Calculated properties

Bi at the Σ11 (113)[1-10] symmetric tilt grain boundary in fcc Cu, substituting for Cu 2.2 Å from the boundary plane, one solute atom per 0.85 nm²
functional: DFT-r2SCAN
remark: this method missed its lab check
segregation energy from a substitutional site in bulk Cu (negative if bound): -0.19 eV